Relaxed structures from a DFT study of the step Ge2H6(g) → Ge2H5* + H* (at the two atoms of one dimer (bare Si and bare Si)) on otherwise H-covered Si(001)-2×1

They can include metastable forms, forms that only their symmetry keeps from distorting, and reference structures, such as a clean host or a free molecule. Many lattices were held, and may come from another functional. Learned potentials proposed many of the starting structures, and made any amorphous part.

A slab (2 Ge, 52 H and 112 Si atoms), relaxed in r2SCAN+rVV10 with the first 64 atoms held:
166
Lattice="15.3748 0 0 0 15.3748 0 0 0 23" pbc="T T F"
H 1.922 0.789 4.75
H 5.766 0.789 4.75
H 9.609 0.789 4.75
H 13.453 0.789 4.75
H 1.922 3.055 4.75
H 5.766 3.055 4.75
H 9.609 3.055 4.75
H 13.453 3.055 4.75
H 1.922 4.633 4.75
H 5.766 4.633 4.75
H 9.609 4.633 4.75
H 13.453 4.633 4.75
H 1.922 6.899 4.75
H 5.766 6.899 4.75
H 9.609 6.899 4.75
H 13.453 6.899 4.75
H 1.922 8.476 4.75
H 5.766 8.476 4.75
H 9.609 8.476 4.75
H 13.453 8.476 4.75
H 1.922 10.742 4.75
H 5.766 10.742 4.75
H 9.609 10.742 4.75
H 13.453 10.742 4.75
H 1.922 12.32 4.75
H 5.766 12.32 4.75
H 9.609 12.32 4.75
H 13.453 12.32 4.75
H 1.922 14.586 4.75
H 5.766 14.586 4.75
H 9.609 14.586 4.75
H 13.453 14.586 4.75
Si 1.922 1.922 5.718
Si 5.766 1.922 5.718
Si 9.609 1.922 5.718
Si 13.453 1.922 5.718
Si 1.922 5.766 5.718
Si 5.766 5.766 5.718
Si 9.609 5.766 5.718
Si 13.453 5.766 5.718
Si 1.922 9.609 5.718
Si 5.766 9.609 5.718
Si 9.609 9.609 5.718
Si 13.453 9.609 5.718
Si 1.922 13.453 5.718
Si 5.766 13.453 5.718
Si 9.609 13.453 5.718
Si 13.453 13.453 5.718
Si 0 1.922 7.077
Si 3.844 1.922 7.077
Si 7.687 1.922 7.077
Si 11.531 1.922 7.077
Si 0 5.766 7.077
Si 3.844 5.766 7.077
Si 7.687 5.766 7.077
Si 11.531 5.766 7.077
Si 0 9.609 7.077
Si 3.844 9.609 7.077
Si 7.687 9.609 7.077
Si 11.531 9.609 7.077
Si 0 13.453 7.077
Si 3.844 13.453 7.077
Si 7.687 13.453 7.077
Si 11.531 13.453 7.077
Si 3.877 -0.001 8.431
Si 7.655 -0.001 8.431
Si 11.565 0 8.432
Si 15.342 0 8.432
Si 3.877 3.844 8.433
Si 7.657 3.845 8.433
Si 11.565 3.844 8.433
Si 15.342 3.844 8.433
Si 3.875 7.687 8.433
Si 7.654 7.687 8.431
Si 11.565 7.687 8.433
Si 15.342 7.687 8.433
Si 3.876 11.531 8.433
Si 7.651 11.533 8.429
Si 11.564 11.531 8.431
Si 15.342 11.531 8.431
Si 9.609 0.001 9.702
Si 1.922 3.844 9.706
Si 9.611 3.848 9.707
Si 1.92 7.685 9.707
Si 9.609 7.686 9.702
Si 1.921 11.529 9.705
Si 9.605 11.537 9.696
Si 1.923 15.373 9.702
Si 13.454 0 9.873
Si 5.768 3.845 9.873
Si 13.454 3.845 9.875
Si 5.766 7.689 9.872
Si 13.454 7.684 9.875
Si 5.765 11.53 9.874
Si 13.454 11.532 9.871
Si 5.766 15.372 9.87
Si 1.924 1.919 11.015
Si 9.609 1.922 11.015
Si 1.92 5.764 11.024
Si 9.615 5.77 11.025
Si 1.919 9.607 11.02
Si 9.601 9.614 11.002
Si 1.922 13.452 11.017
Si 9.609 13.454 11.015
Si 5.768 1.919 11.267
Si 13.455 1.922 11.273
Si 5.769 5.769 11.273
Si 13.456 5.764 11.282
Si 5.766 9.608 11.275
Si 13.454 9.609 11.269
Si 5.766 13.452 11.273
Si 13.454 13.453 11.273
Si 0.114 1.919 12.508
Si 3.739 1.918 12.504
Si 7.797 1.92 12.506
Si 11.421 1.921 12.507
Si 0.111 5.76 12.525
Si 3.738 5.767 12.509
Si 7.801 5.77 12.514
Si 11.426 5.771 12.523
Si 0.107 9.607 12.514
Si 3.732 9.608 12.511
Si 7.801 9.609 12.509
Si 11.412 9.611 12.482
Si 0.11 13.451 12.511
Si 3.733 13.451 12.51
Si 7.798 13.453 12.509
Si 11.421 13.453 12.508
Si 3.127 -0.001 13.726
Si 8.406 0 13.727
Si 10.813 0 13.727
Si 0.735 3.833 13.73
Si 3.139 3.84 13.721
Si 8.4 3.842 13.724
Si 10.805 3.84 13.725
Si 0.719 7.687 13.734
Si 3.127 7.686 13.73
Si 8.419 7.691 13.733
Si 10.829 7.704 13.736
Si 0.717 11.53 13.73
Si 3.124 11.53 13.729
Si 8.409 11.531 13.726
Si 10.815 11.526 13.719
Si 0.72 15.373 13.728
H 0.186 0.001 15.121
H 3.663 0.001 15.12
H 7.871 0.001 15.12
H 11.348 0.001 15.12
H 0.228 3.809 15.132
H 3.673 3.838 15.115
H 7.869 3.84 15.119
H 11.318 3.817 15.124
H 0.192 7.695 15.131
H 3.662 7.688 15.123
H 7.885 7.696 15.127
H 0.183 11.531 15.124
H 3.659 11.531 15.122
H 7.877 11.529 15.12
H 11.351 11.521 15.111
H 13.672 5.316 15.392
H 12.858 9.102 15.756
Ge 11.849 7.949 15.881
Ge 13.062 6.004 16.614
H 10.821 8.372 16.937
H 12.146 5.01 17.325
H 14.194 6.403 17.562

A slab (2 Ge, 52 H and 112 Si atoms), relaxed in rev-vdW-DF2 with the first 64 atoms held:
166
Lattice="15.3748 0 0 0 15.3748 0 0 0 23" pbc="T T F"
H 1.922 0.789 4.75
H 5.766 0.789 4.75
H 9.609 0.789 4.75
H 13.453 0.789 4.75
H 1.922 3.055 4.75
H 5.766 3.055 4.75
H 9.609 3.055 4.75
H 13.453 3.055 4.75
H 1.922 4.633 4.75
H 5.766 4.633 4.75
H 9.609 4.633 4.75
H 13.453 4.633 4.75
H 1.922 6.899 4.75
H 5.766 6.899 4.75
H 9.609 6.899 4.75
H 13.453 6.899 4.75
H 1.922 8.476 4.75
H 5.766 8.476 4.75
H 9.609 8.476 4.75
H 13.453 8.476 4.75
H 1.922 10.742 4.75
H 5.766 10.742 4.75
H 9.609 10.742 4.75
H 13.453 10.742 4.75
H 1.922 12.32 4.75
H 5.766 12.32 4.75
H 9.609 12.32 4.75
H 13.453 12.32 4.75
H 1.922 14.586 4.75
H 5.766 14.586 4.75
H 9.609 14.586 4.75
H 13.453 14.586 4.75
Si 1.922 1.922 5.718
Si 5.766 1.922 5.718
Si 9.609 1.922 5.718
Si 13.453 1.922 5.718
Si 1.922 5.766 5.718
Si 5.766 5.766 5.718
Si 9.609 5.766 5.718
Si 13.453 5.766 5.718
Si 1.922 9.609 5.718
Si 5.766 9.609 5.718
Si 9.609 9.609 5.718
Si 13.453 9.609 5.718
Si 1.922 13.453 5.718
Si 5.766 13.453 5.718
Si 9.609 13.453 5.718
Si 13.453 13.453 5.718
Si 0 1.922 7.077
Si 3.844 1.922 7.077
Si 7.687 1.922 7.077
Si 11.531 1.922 7.077
Si 0 5.766 7.077
Si 3.844 5.766 7.077
Si 7.687 5.766 7.077
Si 11.531 5.766 7.077
Si 0 9.609 7.077
Si 3.844 9.609 7.077
Si 7.687 9.609 7.077
Si 11.531 9.609 7.077
Si 0 13.453 7.077
Si 3.844 13.453 7.077
Si 7.687 13.453 7.077
Si 11.531 13.453 7.077
Si 3.877 -0.001 8.442
Si 7.655 -0.001 8.442
Si 11.564 0 8.443
Si 15.342 0 8.443
Si 3.876 3.844 8.445
Si 7.656 3.845 8.444
Si 11.564 3.844 8.445
Si 15.342 3.844 8.445
Si 3.875 7.687 8.445
Si 7.654 7.687 8.442
Si 11.565 7.687 8.444
Si 15.342 7.687 8.444
Si 3.875 11.531 8.444
Si 7.65 11.533 8.44
Si 11.563 11.531 8.443
Si 15.342 11.531 8.443
Si 9.609 0.001 9.724
Si 1.922 3.844 9.729
Si 9.611 3.848 9.73
Si 1.92 7.685 9.73
Si 9.609 7.687 9.725
Si 1.921 11.53 9.728
Si 9.604 11.538 9.718
Si 1.922 15.373 9.725
Si 13.454 0 9.892
Si 5.767 3.845 9.892
Si 13.454 3.846 9.895
Si 5.766 7.689 9.89
Si 13.454 7.684 9.895
Si 5.764 11.531 9.892
Si 13.454 11.531 9.891
Si 5.766 15.373 9.889
Si 1.925 1.919 11.049
Si 9.609 1.922 11.048
Si 9.597 9.616 11.034
Si 9.608 13.455 11.049
Si 1.919 5.764 11.059
Si 9.615 5.77 11.059
Si 1.918 9.608 11.053
Si 1.921 13.452 11.051
Si 5.767 1.919 11.295
Si 13.455 1.922 11.301
Si 5.769 5.769 11.299
Si 13.456 5.764 11.311
Si 5.765 9.609 11.3
Si 13.453 9.609 11.297
Si 5.765 13.453 11.299
Si 13.453 13.453 11.3
Si 0.111 1.919 12.549
Si 3.742 1.917 12.546
Si 7.793 1.92 12.547
Si 11.424 1.921 12.547
Si 3.742 5.766 12.55
Si 7.795 9.61 12.549
Si 11.412 9.613 12.52
Si 11.424 13.453 12.548
Si 0.108 5.759 12.569
Si 7.796 5.77 12.554
Si 11.429 5.772 12.566
Si 0.103 9.607 12.556
Si 3.736 9.609 12.551
Si 0.106 13.451 12.552
Si 3.736 13.451 12.551
Si 7.793 13.453 12.55
Si 3.132 -0.001 13.78
Si 8.401 0 13.78
Si 10.817 0 13.78
Si 0.734 3.831 13.784
Si 3.147 3.84 13.775
Si 8.393 3.843 13.776
Si 10.807 3.839 13.776
Si 0.719 7.688 13.787
Si 3.135 7.686 13.782
Si 8.411 7.692 13.784
Si 10.829 7.707 13.785
Si 0.711 11.529 13.784
Si 3.129 11.53 13.782
Si 8.402 11.532 13.778
Si 10.818 11.527 13.77
Si 0.715 15.373 13.781
H 0.169 0.001 15.184
H 3.679 0 15.183
H 7.855 0.001 15.183
H 11.365 0.001 15.182
H 0.217 3.803 15.196
H 3.693 3.838 15.178
H 7.852 3.841 15.181
H 11.328 3.811 15.186
H 0.185 7.7 15.195
H 3.681 7.688 15.185
H 7.87 7.696 15.189
H 0.166 11.529 15.187
H 3.676 11.53 15.184
H 7.86 11.529 15.183
H 11.365 11.524 15.172
H 13.685 5.316 15.436
H 12.878 9.13 15.801
Ge 11.861 7.968 15.938
Ge 13.077 6.005 16.673
H 10.825 8.402 17
H 12.148 5.003 17.381
H 14.223 6.397 17.627

A slab (2 Ge, 52 H and 112 Si atoms), relaxed in PBEsol with the first 64 atoms held:
166
Lattice="15.3748 0 0 0 15.3748 0 0 0 23" pbc="T T F"
H 1.922 0.789 4.75
H 5.766 0.789 4.75
H 9.609 0.789 4.75
H 13.453 0.789 4.75
H 1.922 3.055 4.75
H 5.766 3.055 4.75
H 9.609 3.055 4.75
H 13.453 3.055 4.75
H 1.922 4.633 4.75
H 5.766 4.633 4.75
H 9.609 4.633 4.75
H 13.453 4.633 4.75
H 1.922 6.899 4.75
H 5.766 6.899 4.75
H 9.609 6.899 4.75
H 13.453 6.899 4.75
H 1.922 8.476 4.75
H 5.766 8.476 4.75
H 9.609 8.476 4.75
H 13.453 8.476 4.75
H 1.922 10.742 4.75
H 5.766 10.742 4.75
H 9.609 10.742 4.75
H 13.453 10.742 4.75
H 1.922 12.32 4.75
H 5.766 12.32 4.75
H 9.609 12.32 4.75
H 13.453 12.32 4.75
H 1.922 14.586 4.75
H 5.766 14.586 4.75
H 9.609 14.586 4.75
H 13.453 14.586 4.75
Si 1.922 1.922 5.718
Si 5.766 1.922 5.718
Si 9.609 1.922 5.718
Si 13.453 1.922 5.718
Si 1.922 5.766 5.718
Si 5.766 5.766 5.718
Si 9.609 5.766 5.718
Si 13.453 5.766 5.718
Si 1.922 9.609 5.718
Si 5.766 9.609 5.718
Si 9.609 9.609 5.718
Si 13.453 9.609 5.718
Si 1.922 13.453 5.718
Si 5.766 13.453 5.718
Si 9.609 13.453 5.718
Si 13.453 13.453 5.718
Si 0 1.922 7.077
Si 3.844 1.922 7.077
Si 7.687 1.922 7.077
Si 11.531 1.922 7.077
Si 0 5.766 7.077
Si 3.844 5.766 7.077
Si 7.687 5.766 7.077
Si 11.531 5.766 7.077
Si 0 9.609 7.077
Si 3.844 9.609 7.077
Si 7.687 9.609 7.077
Si 11.531 9.609 7.077
Si 0 13.453 7.077
Si 3.844 13.453 7.077
Si 7.687 13.453 7.077
Si 11.531 13.453 7.077
Si 3.879 -0.001 8.431
Si 7.653 0 8.431
Si 11.567 0 8.432
Si 15.34 0 8.432
Si 3.88 3.844 8.433
Si 7.655 3.845 8.434
Si 11.567 3.844 8.433
Si 15.34 3.844 8.433
Si 3.878 7.687 8.433
Si 7.653 7.686 8.432
Si 11.567 7.687 8.432
Si 15.34 7.687 8.432
Si 3.878 11.531 8.433
Si 7.649 11.532 8.429
Si 11.566 11.531 8.432
Si 15.34 11.531 8.432
Si 9.61 0.001 9.702
Si 1.922 3.844 9.705
Si 9.612 3.848 9.708
Si 1.921 7.685 9.706
Si 9.61 7.686 9.701
Si 1.921 11.529 9.704
Si 9.605 11.537 9.696
Si 1.923 15.373 9.702
Si 13.454 0 9.874
Si 5.768 3.845 9.875
Si 13.454 3.844 9.876
Si 5.766 7.688 9.874
Si 13.455 7.685 9.875
Si 5.765 11.53 9.876
Si 13.454 11.532 9.872
Si 5.767 15.373 9.873
Si 1.925 1.92 11.016
Si 9.611 1.923 11.018
Si 1.921 5.764 11.024
Si 9.616 5.77 11.027
Si 1.92 9.607 11.02
Si 9.601 9.614 11.004
Si 1.922 13.452 11.019
Si 9.609 13.455 11.018
Si 5.768 1.92 11.269
Si 13.455 1.922 11.273
Si 5.77 5.769 11.275
Si 13.455 5.765 11.279
Si 5.766 9.608 11.275
Si 13.454 9.609 11.267
Si 5.766 13.452 11.273
Si 13.454 13.453 11.273
Si 0.113 1.919 12.507
Si 3.739 1.918 12.505
Si 7.797 1.921 12.507
Si 11.423 1.921 12.508
Si 0.109 5.761 12.52
Si 3.738 5.766 12.509
Si 7.801 5.77 12.515
Si 11.428 5.773 12.523
Si 0.107 9.608 12.511
Si 3.734 9.608 12.51
Si 7.801 9.609 12.509
Si 11.414 9.609 12.482
Si 0.11 13.452 12.51
Si 3.735 13.451 12.509
Si 7.797 13.453 12.509
Si 11.422 13.452 12.508
Si 0.724 -0.002 13.723
Si 3.123 -0.001 13.722
Si 8.41 0 13.723
Si 10.81 -0.001 13.723
Si 0.734 3.835 13.724
Si 3.132 3.84 13.719
Si 8.407 3.843 13.721
Si 10.806 3.842 13.722
Si 0.722 7.687 13.727
Si 3.122 7.687 13.726
Si 8.425 7.691 13.729
Si 10.828 7.704 13.737
Si 0.721 11.53 13.724
Si 3.121 11.53 13.724
Si 8.413 11.531 13.721
Si 10.812 11.525 13.714
H 0.19 0.001 15.132
H 3.658 0.001 15.131
H 7.877 0.001 15.132
H 11.344 0 15.131
H 0.216 3.819 15.138
H 3.665 3.839 15.128
H 7.876 3.84 15.131
H 11.326 3.829 15.137
H 0.189 7.693 15.138
H 3.656 7.688 15.134
H 7.89 7.696 15.138
H 0.187 11.53 15.133
H 3.655 11.531 15.133
H 7.882 11.529 15.131
H 11.349 11.517 15.122
H 13.715 5.339 15.406
H 12.832 9.119 15.773
Ge 11.833 7.949 15.889
Ge 13.057 6.012 16.622
H 10.788 8.353 16.946
H 12.13 4.996 17.304
H 14.161 6.424 17.608
